Calculated properties

According to DFT-PBEsol, PrFeSiGe in Amm2 has a magnetic moment of 0.46 μB/atom.
According to DFT-r2SCAN, MnPt7 in I4/mmm (+1.5% strain along the [110] axis, no transverse cell relaxation) has a magnetic moment of 0.67 μB/atom.
At the AM05 level, CoBiO3 in Pm-3m shows a magnetic moment of 0.30 μB/atom.
According to mTASK, Mg3MnO4 in Cmmm has a magnetic moment of 0.00 μB/atom.
At the BEEF-vdW level, Ru4CoNi3 in Imm2 shows a magnetic moment of 0.14 μB/atom.
At the DFT-r2SCAN level, Mo3MnIr4 in Cmmm (on the lattice of V3MnIr4) shows a magnetic moment of 0.34 μB/atom.
At the LDA (VWN) level, FeCo5Ga2 in I4/mmm shows a magnetic moment of 1.09 μB/atom.
At the DD-r²SCANH level, CsMnSb in P4/nmm (in the RbMnSb lattice) shows a magnetic moment of 0.00 μB/atom.